Simulation summary

Compound; Symmetry; Case; measured; Theory; Remark; Result
2H graphite (C); -; (0001) in-plane biaxial strain of +1%; -; GFN1-xTB (tight binding); doubtful: differences from other cells or methods may come from unequal k-meshes, smearings or other settings; lowest optical phonon at the zone centre (negative if imaginary) -28.29 cm⁻¹
LiPb2O6I; Fm-3m; -; -; DFT (PBE); doubtful; hole mass (harmonic mean over directions) 1.765 m_e
trigonal Te; -; -; bulk modulus 23.3 GPa (298 K); r2SCAN meta-GGA; -; bulk modulus 17 GPa
monoclinic VCrH; #8; (001) in-plane biaxial strain of +3%; -; DFT (PBE); -; "density of states within about 0.2 eV of the Fermi level 0.627 states/eV per atom; mean Fermi velocity 2.927 10⁵ m/s; energy relative to the unstrained cell 14.36 meV/atom; mean in-plane stress, positive in tension 8.463 GPa"
WMoCuAl5; P4/mmm; -; -; revTPSS; doubtful: it includes the strain energy of another functional's geometry; energy of formation -0.20 eV/atom
tetragonal Co3Cu3Cd2N2; #115; (001) plane strained biaxially by +2.4%, remaining dimensions unchanged; -; DFT (PBEsol); -; net moment 0.21 μB/atom
ordered SnSe0.75S0.25Te; -; nanosheet, biaxial in-plane strain ε = -1%; -; HSE03; doubtful; work function 5.69 eV
monoclinic ordered InP0.625As0.375; #6; -; -; r2SCAN meta-GGA; doubtful: it includes the strain energy of another functional's geometry; energy of formation -0.36 eV/atom
Ba6AgIn; P-6m2; at 0.5 GPa; -; RPBE; -; density of states within about 0.2 eV of the Fermi level 1.292 states/eV per atom
monoclinic VPtSe4; #10; -; -; DFT (PBE); -; net moment 0.21 μB/atom
tetragonal In2O2Te; #139; -; -; MACE-MPA-0 (machine-learned potential); -; volume 18.0 Å³/atom
Ca2GaSn; Amm2; -; -; rev-vdW-DF2; -; energy of formation -0.60 eV/atom
CsCl-type CsBr; -; -; -; PBEsol+D3; doubtful; hole mass (harmonic mean over directions) 1.017 m_e
TaAl; P4/mmm; -; -; DFT (PBE); -; volume 16.7 Å³/atom
orthorhombic In3GaSbBi3; #25; ε_[100] = -0.5%, uniaxial; -; vdW-DF-C09; doubtful; density of states within about 0.2 eV of the Fermi level 0.308 states/eV per atom
ZrNbN2; P4/mmm; +2% uniaxial strain along [001], other dimensions held; -; LAK; -; density of states within about 0.2 eV of the Fermi level 0.427 states/eV per atom
trigonal ZrSe2; #164; -; -; PBE+D3(BJ); -; volume 24.3 Å³/atom
rhombohedral ordered Sc0.5In0.5N; #166; ε_[0001] = -1.5%, uniaxial; -; HSE03; -; computed band gap 3.00 eV
δ-MgB2H8; -; (100) in-plane biaxial strain of -1%; -; r2SCAN meta-GGA; -; volume 8.4 Å³/atom
cubic Si7C; #215; shear strain of +5.4% between the [110] and [001] directions; -; TPSS; -; density of states within about 0.2 eV of the Fermi level 0.061 states/eV per atom
cubic LiMgNdHg; #216; -; -; MS2; not the ground state; net moment 1.04 μB/atom
CdHgI4; P-4m2; -0.75% biaxial strain in the (001) plane; -; PBE+D3; -; lowest optical phonon at the zone centre (negative if imaginary) 15.98 cm⁻¹
hexagonal diamond Si; -; ε_[1-100] = +1%, uniaxial; "unstrained Si (Si(IV), hexagonal hP4, P63/mmc): a = 3.8, c = 6.28 Å (293 K, metastable phase); unstrained Si (phase not stated): density 2.33 g/cm³ (77 K)"; DFT (PBEsol); -; "lattice constant a 3.852 Å; lattice constant c 6.318 Å; density 2.312 g/cm³; mean distance to the nearest neighbour 2.352 Å; shortest distance from Si to its first shell of neighbours 2.352 Å; longest distance from Si to its first shell of neighbours 2.367 Å"
cuprite Cu2O; -; -; electron mass 1 m_e; DFT-LDA; -; mean electron mass 0.92 m_e